DFT results

[PBEsol] trigonal PtCu2 in P-3m1, no. 164: electron-phonon resistivity at 300 K = 2.8 uOhm cm